Calculated properties

We ran RPBE//r2SCAN+rVV10 on the reaction O-H* + GeCl4 + NMe3 → O-GeCl3* + NMe3·HCl (first ligand exchange) on OH-terminated α-cristobalite SiO2(101) with 4.9 OH nm⁻² as single silanols (slab area 1.63 nm² per cell) (remark: not checked against measurements) and found that its coadsorption energy of the two molecules before reaction (negative when bound) is -0.01 eV, its energy of reaction ΔEr (reactants and products both separated) is 0.00 eV, its reaction energy ΔE at the best site sampled, with reactants and products at infinite separation is -0.02 eV, its ΔE (separated reactants → adsorbed products, before desorption) is -0.30 eV and its energy change on desorption of the product molecule (adsorbed → gas) is 0.30 eV.